{"formula": "Si(100)-(2×1):H with one H on each dimer atom", "case": "etch step (*Si)2(*SiH)SiF + HF(g) + NH3(g) → (*Si)(*SiH)SiF2 + *SiH + NH3(g) (HF breaking the Si-Si back bond, with NH3 as the proton's relay), 1.18 nm² cell", "xc": "HSE06-D3(BJ)//r2SCAN+rVV10", "remark": "r2SCAN+rVV10 missed its lab check on barriers", "Ea from the adsorbed state [eV]": 0.95, "transition-state energy relative to the separated reactants [eV]": 0.02, "reverse barrier height referenced to the adsorbed products [eV]": 0.94}
{"formula": "single-silanol-terminated (101) surface of α-cristobalite SiO2 with a hydroxyl density of 4.9 nm⁻²", "case": "etch step (*O)2Si(OH)2 + H2O(g) + NH3(g) → (*O)Si(OH)3 + *OH + NH3(g) (H2O breaking the Si-O back bond, with NH3 as the proton's relay; once the site has reacted with 1 H2O), 1.63 nm² cell", "xc": "rev-vdW-DF2//r2SCAN+rVV10", "remark": "r2SCAN+rVV10 missed its lab check on barriers; a higher saddle may lie on the way; the saddle covers only a later part of the step", "Ea (from the adsorbed state) [eV]": 0.88, "transition-state energy relative to the separated reactants [eV]": -0.43}